Simulation summary

Q: What does N12 give for Ti3Cu3S8 [R-3m]?
A: The density of states within about 0.4 eV of the Fermi level is 0.397 states/eV per atom.